First-principles data

With rev-vdW-DF2//r2SCAN+rVV10, we obtain for the reaction C4H11O3Si* + H2 → Si(nBu)(OH)3 + H* at a full inhibitor layer of butyltrihydroxysilane (bound by Si(nBu)(OH)3 → SiC4H11O3* + H*; 2.8 per nm²) on methylated amorphous SiO2 with 2.8 Si-CH3/nm² and 1.4 OH/nm² (model of SiOCH) (1.45 nm² cell) (remark: r2SCAN+rVV10 missed its lab check on layers' densities and losses; one patch of a glass that a learned potential made; the slab may have a lower form) an activation barrier (from the adsorbed state) of 2.61 eV, a transition-state energy (relative to the separated reactants) of 2.51 eV, a reaction energy (from the separated reactants to the adsorbed products) of 1.38 eV, a reaction energy (from the separated reactants to the separated products) of 2.27 eV and a desorption energy of the gaseous product of 0.90 eV.